Computed values

Formula, Symmetry, Case, Theory, Remark, Result
tetragonal Sr5Cu2O8, I4/mmm, "neutral N interstitial defect (N_i), cell size N_atoms = 45", PBEsol+SOC, "doubtful: the moment doesn't fit the electron count, so bands are partly filled on this k-mesh", net spin magnetization integrated over the cell 0.784 Bohr magnetons; largest atomic spin magnetic moment 0.313 Bohr magnetons; maximum absolute m_orb over all atomic sites 0.014 Bohr magnetons
CuBC4N4, P-43m, "Mn substituting for Cu, 1 in 4", r²SCAN, -, net spin magnetization integrated over the cell 4 Bohr magnetons; largest atomic spin magnetic moment 3.483 Bohr magnetons